DFT results

r2SCAN+D3(BJ)+SOC run on scandium triiodide [P6_3/m], relaxed from P63 finished: E − E(P63/m) = 0.00 meV per atom